First-principles data

| compound | space group | case | functional | result |
|---|---|---|---|---|
| Ag9InAuBi | P3m1 | - | PET-OMAD-S (machine-learned potential) | atomic volume 18 A^3/atom |
| niccolite (NiAs) | - | at a pressure of 5 GPa | PBE | near-Fermi-level density of states (DOS, window half-width ≈ 0.2 eV) 0.563 states/eV per atom; mean magnitude of the group velocity on the Fermi surface 5.456 10⁵ m/s; direction-averaged ωp 6.535 eV; intraband plasma frequency ωp (E ∥ ab) 6.494 eV; intraband plasma energy for polarisation parallel to the c axis 6.618 eV; product of resistivity and electron mean free path, averaged over directions 8.264 10⁻¹⁶ Ω m² |
| TiWCo6 | P4/mmm | (001) plane strained biaxially by +0.75% | LDA | near-Fermi-level density of states (DOS, window half-width ≈ 0.2 eV) 1.027 states/eV per atom |
| GeMnO3 | R-3 | - | rev-vdW-DF2 | theoretical band gap 0.2 eV |
| TiCrSb2 | P-3m1 | - | PBEsol | magnetization M 0.5 μB per atom |
| L12 TaIr3 | - | - | vdW-DF-cx | theoretical band gap 0.0 eV |
| MnFe2Ni3 | P2/m | (001) plane strained biaxially by -2.25% | PBEsol | magnetization M 1.3 μB per atom |
| C2SiN4 | Imma | - | PBE | near-Fermi-level density of states (DOS, window half-width ≈ 0.4 eV) 0.071 states/eV per atom |